- La6OsCl11 (space group C2/m): r2SCAN+rVV10 m_e* (⊥ ab) 47 m₀
- MgMnPdPt (space group I-4m2): r2SCAN with spin–orbit coupling orbital moment μ_L of Mn for spins parallel to the c axis 0.019 μB, μ_orb of Mn (spins ∥ a) 0.016 μB
- Mn₂FeSnO₆ (space group P1): r2SCAN meta-GGA Curie-Weiss temperature θ_CW -392 K, magnon bandwidth 50 meV, D_sw 70 meV Å², micromagnetic exchange stiffness 1.0 pJ/m
- amorphous Sr0.6Sc0.4O1.2 on 4H-SiC: r2SCAN with hybrid band edges (remark: a learned potential made the glass; this method failed a lab check: barrier for electrons) conduction band lineup (insulator measured from the semiconductor) 0.384 eV